Computed values

hexagonal Mn₂Ni₃Si (P6₃/mmc, hexagonal) was studied in r2SCAN meta-GGA, where its bulk modulus equals 168 GPa.

Sr3Ag2Zn2P4 (P-3m1) was studied in r2SCAN meta-GGA, where its bulk modulus equals 64 GPa.

Within r2SCAN meta-GGA, orthorhombic Cu₂Al (Cmcm, orthorhombic) is found to have a bulk modulus of 146 GPa.

trigonal MgCoMnF₆ (P-31c, trigonal) was studied in r2SCAN+U, where its bulk modulus equals 96 GPa.

Fe2Pd9Au (P4/mmm) was studied in r2SCAN meta-GGA, where its bulk modulus equals 182 GPa.

Within r2SCAN meta-GGA, SnTa2O6 (C2/c) is found to have a bulk modulus of 125 GPa.

cubic Ti₂MoPt (Fm-3m, cubic) was studied in r2SCAN meta-GGA, where its bulk modulus equals 208 GPa.

Within r2SCAN+rVV10, La3AlSe6 (Cmc21) is found to have a bulk modulus of 54 GPa.

orthorhombic Sc₃SbP (Pmmn, orthorhombic) was studied in r2SCAN meta-GGA, where its bulk modulus equals 84 GPa.

orthorhombic Y₃ReO₇ (C222₁, orthorhombic) was studied in r2SCAN meta-GGA, where its bulk modulus equals 154 GPa.

Within r2SCAN meta-GGA, Ba4Pt2Au (I-42d) is found to have a bulk modulus of 32 GPa.

Within r2SCAN meta-GGA, rhombohedral Ca₃LaNi₈ (R3m, rhombohedral) is found to have a bulk modulus of 101 GPa.

Within r2SCAN meta-GGA, tetragonal La₂Ni₅C₃ (P4/mbm, tetragonal) is found to have a bulk modulus of 151 GPa.

Within r2SCAN+U, monoclinic Sr₆Co₅O₁₅ (C2, monoclinic) is found to have a bulk modulus of 114 GPa.

Cr5SiB2 (I4/mcm) was studied in r2SCAN meta-GGA, where its bulk modulus equals 165 GPa.

Within r2SCAN meta-GGA, tetragonal TiPt₅Si (P4/mmm, tetragonal) is found to have a bulk modulus of 246 GPa.